amorphous Ga2O3 (a-Ga2O3), O atom (bonded to 4 Ga; to 3 Ga without the defect; 3.70 Å from the defect) at an O vacancy holding two H (charge +2; as one H on metal and a hydroxyl; the missing O was bonded to 3 Ga; nearest metals Ga at 1.8 Å, Ga at 1.9 Å, Ga at 2.2 Å, Ga at 2.8 Å and Ga at 2.9 Å) by HSE06 on r²SCAN geometries (remark: such values missed their lab check; a learned potential made the glass) → quadrupole coupling C_Q of ¹⁷O -3.27 MHz
wurtzite aluminum nitride, N vacancy defect adjacent to O on the N site (Vac_N–O_N), charge -1, spin 1/2, about Cs symmetry, nucleus: Al with 4 N at 1.86 to 1.90 Å, 5.2 Å from the atom with the most spin, mean of 2 alike by PBEsol on HSE06 geometries (remark: the sign means little, as η is near 1) → quadrupole coupling eQVzz/h of ²⁷Al 2.29 MHz
bare Cu(111), reaction RuO4 → RuO3* + O* at a full inhibitor layer of 1-hexyne (bound by BuCCH → C6H9* + ½ H2; 6.1 per nm²), 1.48 nm² cell by optB88-vdW//r²SCAN+rVV10 (remark: not checked against measurements; from a constrained structure, not a true saddle; the inhibitors move aside, over an unknown barrier; the top may be a constrained point on the way into the layer) → transition-state energy (relative to the separated reactants) 0.32 eV, shift of the transition-state energy by the inhibitor (inhibited less uninhibited surface, each at its best site) 2.22 eV
HfF4 on dehydrated amorphous SiO2 with strained, exposed Si and 1.4 free OH/nm², not dissociated, surface concentration 0.69E14 cm-2 by HSE06-D3//r²SCAN+rVV10 (remark: the same calculation in r2SCAN+rVV10 missed its lab check; partly dissociated, with a bond stretched by over 18%; one small patch, and a learned potential made the glass; the surface is metastable, as it has a lower form; at best metastable, as a reacted form is lower in r2SCAN+rVV10) → adsorption energy (negative if bound) -2.34 eV